Compound, Symmetry, Functional, Remark, Calculated band gap [eV]
cubic LiGdPtSn, F4̄3m, r2SCAN, -, 0.82
monoclinic Ca₂InBiAs, P2₁/m, HSE06, -, 0.00
hexagonal Eu₇H₁₂Br₂, P6̄, HSE06, -, 2.39
Ti2Te3S, Pm, HSE06, -, 0.00
orthorhombic NaLiNpO₄, Imma, r2SCAN, -, 1.55
CoNi8Cu2, C2/m, r2SCAN, -, 0.00
cubic Mg₆Bi₂PN, Fm3̄m, r2SCAN, -, 0.92
trigonal TlPbScCl₆, P3̄1c, r2SCAN+rVV10, -, 3.59
trigonal Ni₂InTe₃, P3̄m1, HSE06, -, 0.00
rhombohedral Sr₃PbNiO₆, R3̄c, HSE06, -, 2.18
orthorhombic BaMg₂Pt, Cmcm, r2SCAN, -, 0.00
tetragonal NiCoCrO₄, P4₁22, r2SCAN+U, -, 0.41
monoclinic LaPtH₅, C2/c, HSE06, -, 0.00
monoclinic TlSb, C2/m, r2SCAN+rVV10, -, 0.00
Rb2S2, Immm, HSE06, -, 2.76
monoclinic KZnBP₂O₈, C2/c, HSE06, -, 6.85
trigonal CsRbZrCl₆, P3̄1c, HSE06, -, 5.07
orthorhombic SrFeF₅, Immm, HSE06, -, 5.00
monoclinic CuGeTeO₆, C2/c, HSE06, -, 3.82
monoclinic Y₂MnF₈, C2/m, HSE06, -, 7.14
orthorhombic Sr₂ScInTe₅, Cmc2₁, r2SCAN+rVV10, -, 1.15
monoclinic Rb₃Pr₂SmSe₆, C2/m, HSE06, 4f levels left out, 2.65
Cs2ZnVS4, Fddd, HSE06, -, 2.16
rhombohedral Li₄Ho₃TmS₈, R3̄m, HSE06, 4f levels left out, 2.89